Calculated properties

LDA gives Co9MoTi2 (#160) a DOS within ~0.4 eV of E_F of 1.351 states/eV per atom.